Simulation summary

## rhombohedral AgC2FeO6 in R-3, neutral vacant O site (VO), 30-atom host supercell, chemical potentials taken from the elemental phases
GGA-PBE results
remark: not the ground state
ΔE_f: 3.34 eV